Computed values

S solute at the Σ5(001) twist GB in bcc Mo (1.01 solute atoms per nm²) was studied in r²SCAN (remark: this method missed its lab check), where its segregation energy from its most stable site in bulk Mo (negative if bound) (most stable site) equals -2.68 eV.